* Al1 Cs1 F6 Pd1 (Pnma, orthorhombic): r2SCAN net spin moment 0.00 μB/atom
* Pd2 Rh1 Sc8 (C2/m, monoclinic): r2SCAN orbital-resolved DOS at EF for Sc 3d (eV⁻¹ per Sc atom) 0.86, orbital-resolved DOS at EF for Rh 4d (eV⁻¹ per Rh atom) 0.13, orbital-resolved DOS at EF for Pd 4d (eV⁻¹ per Pd atom) 0.12
* Cl6 Li1 Pb2 Rb1 (R3, rhombohedral): r2SCAN+rVV10 shortest Li–Cl distance 2.65 angstrom, shortest Pb–Cl distance 2.83 angstrom, shortest Rb–Cl distance 3.12 angstrom
* Co2 S3 Sn3 (R-3, rhombohedral): r2SCAN calculated dE_g^dir/d ln V -2.19 eV, bulk modulus (K) 99.4 GPa
* Mg4 O5 Zn1 (C2/m, monoclinic): HSE06 calculated bandgap 5.40 eV
* Ag1 Ba4 O12 Zr3 (Im-3m, cubic): r2SCAN lightness (L*) 36, CIELAB red-green coordinate a* 19, b* -9, C* value in CIELAB color space 20
* N1 O1 Sc4 (Imma, orthorhombic): r2SCAN shortest Sc–N distance 2.21 angstrom, shortest Sc–O distance 2.24 angstrom
* Cr3 Rh1 V4 (P4/mmm, tetragonal): r2SCAN formation energy from the elements -0.16 eV atom⁻¹
* Ba2 Mg1 O6 Pt1 (Fm-3m, cubic): r2SCAN formation energy from the elements -2.10 eV atom⁻¹
* Ag1 La4 Mg1 Zn2 (R-3m, rhombohedral): r2SCAN principal EFG component Vzz at the Zn site 0.28 ×10²¹ V/m², electric field gradient asymmetry η at the zinc nucleus 0.00, modulus of the zinc nuclear quadrupole coupling e²Qq/h 0.813 MHz, highest nuclear quadrupole resonance frequency of zinc 0.244 MHz
* Co1 O5 Te2 (Pbcn, orthorhombic): r2SCAN+U convex hull distance ΔE_hull 25 meV atom⁻¹, ρ 5.57 g/cm^3, SOC-corrected formation energy -1.198 eV atom⁻¹
* Y4CoB14 (P4/mnc): r2SCAN Bader partial charge averaged over Y sites 1.79 e, Bader partial charge averaged over Co sites -0.05 e, Bader partial charge averaged over B sites -0.51 e